Simulation summary

*CH3O → *HCHO + *H over Ru(10-15) / r²SCAN+rVV10//rev-vdW-DF2 (remark: not checked against measurements) / reaction energy with each species adsorbed separately -0.16 eV